Calculated properties

gaseous Ru(CH3CH(CH3)O)F4 by r2SCAN-D4//ωB97X-D3(BJ) => relative energy of the doublet state with respect to the quartet 53.8 kJ/mol